Calculated properties

We ran LDA on tetragonal CuAgAl2Se4 (#82) and found that its E_form is -0.6 eV/atom.
When hexagonal Au3Pd2In (#187) is calculated with HSE06 (remark: doubtful: it includes the strain energy of another functional's geometry), the E_form is -0.2 eV/atom.
We ran MACE-MPA-0 (machine-learned potential) on monoclinic Ba4SnSiS8 (#6) and found that its E_form is -1.5 eV/atom.
When orthorhombic Ti2Pb (#63) is calculated with MACE-MPA-0 (machine-learned potential), the E_form is 0.0 eV/atom.
When monoclinic La3ScSe4O4 (#5) is calculated with MACE-MPA-0 (machine-learned potential), the E_form is -2.6 eV/atom.
When hexagonal Ni2C (#189) is calculated with PBEsol, the E_form is 0.3 eV/atom.
When CdZn2SeTe2 (P3m1) is calculated with PET-MAD-S 1.6 (machine-learned potential), the E_form is -0.6 eV/atom.
We ran rVV10 on trigonal SnMo4S3Se7 (#156) and found that its E_form is -0.4 eV/atom.
We ran PBEsol+D3(BJ) on monoclinic InGa3Sb3As (#8) (remark: doubtful: it includes the strain energy of another functional's geometry) and found that its E_form is -0.1 eV/atom.
We ran HSE06 on hexagonal TeO3 (#182) (remark: doubtful: it includes the strain energy of another functional's geometry) and found that its E_form is -0.8 eV/atom. As measured, TeO3 (R-3c) has a formation enthalpy of -348 kJ/mol, or -0.902 eV/atom (298 K).
We ran LDA on Ba2Bi2O2TeS2 (C2/m) (remark: doubtful: it includes the strain energy of another functional's geometry) and found that its E_form is -1.6 eV/atom.
When rhombohedral TlScF6 (#148) is calculated with AM05 (remark: doubtful: it includes the strain energy of another functional's geometry), the E_form is -2.9 eV/atom.
When rhombohedral HgIn4Sb4Se (#160) is calculated with PBEsol, the E_form is -0.1 eV/atom.
When NbCuAl (P4/nmm) is calculated with HSE06 (remark: doubtful: it includes the strain energy of another functional's geometry), the E_form is -0.1 eV/atom.
We ran r²SCAN+rVV10 on orthorhombic PdNiGeSi (#26) and found that its E_form is -0.4 eV/atom.
When monoclinic SOCl2 (#11) is calculated with PBEsol+D3 (remark: doubtful: it relaxed to a cell whose proportions differ from the given one's by over 8%), the E_form is -0.7 eV/atom.